Calculated properties

With MACE-MPA-0 (machine-learned potential), we obtain for Mg6ZnS7 in R-3m, rhombohedral (uniaxial [0001] strain of -1.5%) a volume per atom of 17.4 Å³ per atom.
With PET-OMat-S (machine-learned potential), we obtain for Ru3SiGe4 in P3m1 (-1.5% biaxial strain in the (0001) plane) a volume per atom of 17.8 Å³ per atom.
With vdW-DF-cx, we obtain for AuAg9InSn in Pm a volume per atom of 18.0 Å³ per atom.
Calculations on Pd2Cu3 in P4/mmm, tetragonal with SCAN (remark: doubtful) yield a DOS near EF (about ±0.2 eV) of 0.359 states/eV per atom.
With HSE06@PBE, we obtain for Ge2Si in Imma, orthorhombic a computed direct band gap of 0.976 eV.
Calculations on TaNb2WC2 in P3m1 (-3% biaxial strain in the (0001) plane) with MACE-MPA-0 (machine-learned potential) yield a volume per atom of 13.1 Å³ per atom.
Calculations on RuNiSi in F-43m, cubic with LDA yield a volume per atom of 13.2 Å³ per atom.
With PW91, we obtain for SnSi5C6 in P3m1, trigonal (6 GPa) a hole effective mass mh* harmonically averaged over directions of 0.625 mₑ.
With PBEsol+D3, we obtain for Li6S2HI in C2, monoclinic (+3% isotropic strain within the (001) plane) an electron effective mass m* of 0.43 mₑ.
With PBE, we obtain for ScBi2AlO6 in R3, rhombohedral (+3% isotropic strain within the (0001) plane) an electron effective mass m* of 0.53 mₑ.
With PBE, we obtain for Li2TaNbO6 in R3, rhombohedral (remark: doubtful: it includes the strain energy of another functional's geometry) a heat of formation of -2.64 eV/atom.
Calculations on cubic LaTiO3 in Pm-3m (at 4 GPa) with SCAN yield a DOS near EF (about ±0.2 eV) of 0.384 states/eV per atom.
With PBEsol, we obtain for a sheet of VSe2 (-3% uniaxial strain along a shortest lattice vector) a work function φ of 5.03 eV.
Calculations on LiY2Zn8In in Pmmm, orthorhombic with PBE yield a DOS near EF (about ±0.4 eV) of 0.473 states/eV per atom.
Calculations on HfNbN2 in P-1, triclinic with r2SCAN yield a DOS near EF (about ±0.4 eV) of 0.229 states/eV per atom.
Calculations on Sc2InGaO6 in R3, rhombohedral (uniaxial [1-100] strain of +3%) with PBEsol (remark: doubtful) yield a hole effective mass mh* harmonically averaged over directions of 1.890 mₑ.